Computed values

Calculations on Ca6Sb3P (space group P21/c) with r²SCAN+rVV10 yield a DOS effective mass md* of the conduction band of 0.93 mₑ, an effective density of states for electrons at T = 300 K of 2.2e+19 cm^-3, an energy separation between the two lowest conduction bands of 0.18 eV, a mh* of 1.1 mₑ, an effective hole mass for density of states calculations of 1.1 mₑ and an effective DOS Nv (T = 300 K) of 3e+19 cm^-3.
With DFT (r2SCAN), we obtain for Ca2O6SrTe (space group P2_1/c) an average Sr Bader charge of 1.61 e, an average Ca Bader charge of 1.61 e, an average Te Bader charge of 3.42 e and an average O Bader charge of -1.37 e.